Crystal  Symmetry  Case  Functional  Remark  Result
ZrFeRhTl intermetallic  F-43m, No. 216  -  MACE-MPA-0 (machine-learned potential)  -  ΔE_f -0.16 eV/atom
Ti3SiC  Pm-3m  -  OFR2  -  mean density of states in a window of roughly ±0.2 eV centred on E_F 0.956 states/eV per atom
CoRhPtNi  Pmmm  -  DFT-r2SCAN  -  net magnetic moment μ 1.11 Bohr magnetons per atom
C20H10N2  P-1, No. 2  at a pressure of 4 GPa  r2SCAN+D3(BJ)  doubtful  hole eff. mass (directional harmonic avg.) 2.184 m0